Simulation summary

## Hf4NbAl3 (P4/mmm, #123)
DFT-r2SCAN results
formation energy per atom: -0.31 eV per atom

## VW6Cr (Cmmm)
DFT-r2SCAN results
CIE L*: 80
CIE a*: 1
CIELAB b*: 1
CIELAB chroma: 2

## Y2Cu2In3 (C2/m, #12)
DFT-r2SCAN results
nearest-neighbour bond length d(Cu–In): 2.64 Å
nearest-neighbour bond length d(Y–Cu): 3.03 Å

## CuGa5S8 (C2, #5)
DFT-r2SCAN results
B_0: 52 GPa

## SmRu4Sn6 (I-42m, #121)
DFT-r2SCAN results
CIE L*: 74
CIE a*: -1
CIELAB b*: -4
CIELAB chroma: 4

## CaZn6Si2 (P4/mmm, #123)
DFT-r2SCAN results
imaginary part of the interband dielectric function at 3 eV: 23
imaginary part of the interband dielectric function at 5 eV: 4.5

## BaSr3Au2 (C2/m)
DFT-r2SCAN results
remark: metallic, and in good metals electrons carry most of the heat
B/G ratio: 2.21
speed of longitudinal sound waves: 2.39 km s⁻¹
transverse wave speed c_T: 1.27 km s⁻¹
average speed of sound: 1.42 km s⁻¹
θ_D: 124 K
minimum lattice thermal conductivity: 0.24 W/m·K

## V5Rh6Si (Immm)
DFT-r2SCAN results
cell volume per atom: 13.4 Å^3/atom

## Mn6CoIr (Amm2)
DFT-r2SCAN results
Co local moment: 1.63 μ_B
Ir local moment: 0.34 μ_B

## BaMo(PO4)2 (P-3)
r2SCAN+U results
net magnetization: 0.17 μB per atom

## AuSc3N2 (P63/mmc)
DFT-r2SCAN results
free-carrier plasma energy without interband screening: 3.23 eV
minimum unscreened ħω_p over polarizations: 2.25 eV
energy of the lowest-lying plasmon: 12.50 eV
quasi-static Q_LSPR (−ε_1/ε_2) at 633 nm: 0.24
solar absorptance of an opaque sample: 52 %
T_lum (film thickness 10 nm): 54 %

## B19 MoPt
DFT-r2SCAN results
optical absorption per unit volume of a small spherical particle in water between 400 and 700 nm: 7.7 μm²/μm³
optical absorption per unit volume of a small spherical particle in water between 700 and 1350 nm: 3.4 μm²/μm³

## Ta2NbAlB8 (P6/mmm, #191)
DFT-r2SCAN results
shear modulus of elasticity: 166 GPa
elastic modulus (E): 411 GPa
Poisson's ratio: 0.24
calculated density: 8.71 g/cm^3
inverse volume compressibility: 260 GPa
universal elastic anisotropy (A_U): 0.85

## Sr2Pd3AlSn4 (P-4m2, #115)
DFT-r2SCAN results
nearest-neighbour bond length d(Pd–Sn): 2.67 Å
nearest-neighbour bond length d(Al–Sn): 2.76 Å
nearest-neighbour bond length d(Sr–Sn): 3.45 Å

## Cu5Zn2Ga (I4/mmm, #139)
DFT-r2SCAN results
nearest-neighbour bond length d(Cu–Zn): 2.55 Å
shortest Cu–Cu bond length: 2.56 Å
nearest-neighbour bond length d(Cu–Ga): 2.56 Å

## Y11Al2Ge8 (I4/mmm, #139)
DFT-r2SCAN results
formation energy per atom: -0.92 eV per atom